First-principles data

intermetallic Co₃GaAlIn₂ [C2/m] / PBEsol+DMFT / calculated band-gap energy 0.00 eV
scandium palladium germanide (Sc₂Pd₂Ge₃) [Cmcm], (110) facet, 7.8 Å thick / DFT (r2SCAN) / calculated band-gap energy 0.00 eV
intermetallic MgYZn [P6̄2m] / r2SCAN+rVV10 / calculated band-gap energy 0.00 eV
Ni3Sn2Sb [Cmcm] / HISS / calculated band-gap energy 0.00 eV
Al₆Co₆Li₆Nb₄TaV [P1] / SG4 (remark: doubtful: the gap is so narrow that the bands may be crossed or inverted) / calculated band-gap energy 0.05 eV
magnesium cobalt rhodium silicide (Mg₂CoRhSi) [Pmc2₁] / DFT (r2SCAN) / calculated band-gap energy 0.00 eV
lanthanum tin lead oxide (La₂SnPbO₂) [P4mm] / DFT (r2SCAN) / calculated band-gap energy 0.00 eV
intermetallic KHg₄Bi₃ [P4/mmm] / hybrid DFT (HSE06) / calculated band-gap energy 0.00 eV
titanium vanadium oxide (Ti₂VO₆) [Pnnm], (100) facet, 7.0 Å thick / DFT (r2SCAN) / calculated band-gap energy 0.38 eV
intermetallic Fe₅Ag₂Pt₂Ni [Pmm2] / HISS / calculated band-gap energy 0.00 eV
Ga8SeS7 [Cm] / rev-vdW-DF2 / calculated band-gap energy 1.36 eV
barium gold tin arsenide (Ba₂Au₂SnAs) [P6̄m2] / hybrid DFT (HSE06) / calculated band-gap energy 0.00 eV